Zr<sub>3</sub>NiAl<sub>2</sub>N (No. 227); DFT (r2SCAN); first-neighbor distance r(Zr–N): 2.26 Å; first-neighbor distance r(Ni–Al): 2.57 Å
ZrTa<sub>2</sub>Ir<sub>2</sub>Ga<sub>2</sub> (No. 166); DFT (r2SCAN); first-neighbor distance r(Ta–Ir): 2.60 Å; first-neighbor distance r(Ir–Ga): 2.62 Å; first-neighbor distance r(Zr–Ga): 2.90 Å
CrFeP<sub>2</sub> (No. 31); DFT (r2SCAN); first-neighbor distance r(Cr–P): 2.28 Å; first-neighbor distance r(Fe–P): 2.29 Å
AlB2-type U<sub>2</sub>Ti; DFT (r2SCAN); U–U nearest-neighbor distance: 2.74 Å; Ti–Ti nearest-neighbor distance: 2.78 Å
K<sub>2</sub>CaSi<sub>2</sub>O<sub>5</sub>(CO<sub>3</sub>) (No. 182); DFT (r2SCAN); first-neighbor distance r(C–O): 1.28 Å; first-neighbor distance r(Si–O): 1.58 Å; first-neighbor distance r(Ca–O): 2.30 Å; first-neighbor distance r(K–O): 2.70 Å
Y<sub>8</sub>AsTe<sub>4</sub>Se<sub>3</sub> (No. 166); r²SCAN+rVV10; first-neighbor distance r(Y–As): 2.81 Å; first-neighbor distance r(Y–Se): 2.84 Å; first-neighbor distance r(Y–Te): 3.11 Å
ScZn<sub>2</sub> (No. 189); DFT (r2SCAN); Zn–Zn nearest-neighbor distance: 2.57 Å; first-neighbor distance r(Sc–Zn): 2.78 Å
C<sub>11</sub>H<sub>7</sub>ClN<sub>4</sub>O (No. 2); r²SCAN+rVV10; first-neighbor distance r(C–H): 1.07 Å; first-neighbor distance r(C–N): 1.16 Å; first-neighbor distance r(C–O): 1.22 Å; C–C nearest-neighbor distance: 1.33 Å; first-neighbor distance r(C–Cl): 1.72 Å
Pt<sub>3</sub>Cu<sub>2</sub>Au (No. 70); DFT (r2SCAN); Pt–Pt nearest-neighbor distance: 2.67 Å; first-neighbor distance r(Cu–Au): 2.72 Å; first-neighbor distance r(Pt–Cu): 2.72 Å
Pd<sub>6</sub>Au<sub>2</sub>Sn (No. 136); DFT (r2SCAN); first-neighbor distance r(Pd–Sn): 2.72 Å; first-neighbor distance r(Pd–Au): 2.73 Å
C<sub>16</sub>H<sub>28</sub>Co<sub>2</sub>N<sub>2</sub>O<sub>22</sub>P<sub>4</sub> (No. 2); r²SCAN+rVV10; first-neighbor distance r(H–O): 0.97 Å; first-neighbor distance r(N–H): 1.03 Å; first-neighbor distance r(H–C): 1.08 Å; first-neighbor distance r(C–O): 1.25 Å; C–C nearest-neighbor distance: 1.37 Å; first-neighbor distance r(P–O): 1.51 Å
La2ZnRhO6 (R-3); DFT (r2SCAN); first-neighbor distance r(Rh–O): 2.00 Å; first-neighbor distance r(Zn–O): 2.06 Å; first-neighbor distance r(La–O): 2.39 Å
GdYF<sub>6</sub> (No. 174); DFT (r2SCAN); first-neighbor distance r(Y–F): 2.27 Å; first-neighbor distance r(Gd–F): 2.32 Å
CaZr(PO<sub>4</sub>)<sub>2</sub> (No. 12); DFT (r2SCAN); first-neighbor distance r(P–O): 1.50 Å; first-neighbor distance r(Zr–O): 2.03 Å; first-neighbor distance r(Ca–O): 2.33 Å
La<sub>2</sub>Co<sub>3</sub>Sn<sub>5</sub> (No. 72); DFT (r2SCAN); first-neighbor distance r(Co–Sn): 2.49 Å; first-neighbor distance r(La–Sn): 3.18 Å
Ta<sub>2</sub>NbB<sub>2</sub> (No. 127); DFT (r2SCAN); B–B nearest-neighbor distance: 1.87 Å; first-neighbor distance r(Ta–B): 2.45 Å; first-neighbor distance r(Nb–B): 2.52 Å
NbMnFe<sub>4</sub> (No. 216); DFT (r2SCAN); Fe–Fe nearest-neighbor distance: 2.39 Å; first-neighbor distance r(Mn–Fe): 2.82 Å; first-neighbor distance r(Nb–Fe): 2.82 Å
SrGdCrO4 (I4mm); r²SCAN+U; first-neighbor distance r(Cr–O): 1.92 Å; first-neighbor distance r(Gd–O): 2.26 Å; first-neighbor distance r(Sr–O): 2.35 Å
Mn2FeGeC (C2/m); DFT (r2SCAN); first-neighbor distance r(Fe–C): 1.93 Å; first-neighbor distance r(Mn–C): 2.00 Å; first-neighbor distance r(Mn–Ge): 2.70 Å
Pb<sub>6</sub>As<sub>2</sub>PI<sub>3</sub> (No. 12); r²SCAN+rVV10; first-neighbor distance r(Pb–P): 2.91 Å; first-neighbor distance r(Pb–As): 2.97 Å; first-neighbor distance r(Pb–I): 3.44 Å
Hf<sub>5</sub>SnSb<sub>2</sub> (No. 140); DFT (r2SCAN); Hf–Hf nearest-neighbor distance: 2.83 Å; Sn–Sn nearest-neighbor distance: 2.83 Å; first-neighbor distance r(Hf–Sb): 2.92 Å
CsLiBaI4 (P21/m); r²SCAN+rVV10; first-neighbor distance r(Li–I): 2.68 Å; first-neighbor distance r(Ba–I): 3.44 Å; first-neighbor distance r(Cs–I): 3.74 Å
La<sub>3</sub>RuPt (No. 14); DFT (r2SCAN); first-neighbor distance r(La–Ru): 2.68 Å; first-neighbor distance r(La–Pt): 2.99 Å
La<sub>6</sub>Si<sub>2</sub>AsI<sub>3</sub> (No. 12); r²SCAN+rVV10; first-neighbor distance r(La–Si): 2.98 Å; first-neighbor distance r(La–As): 3.01 Å; first-neighbor distance r(La–I): 3.42 Å